Computed values

formula; case; method; remark; dopant or impurity segregation energy, bulk Ru substitutional site as zero (negative if trapped) [eV]
Re at the Σ7 (21-30)[0001] symmetric tilt grain boundary in hcp Ru; substituting for Ru 2.3 Å from the boundary plane, one solute atom per 0.61 nm²; r2SCAN; this method missed its lab check; -0.11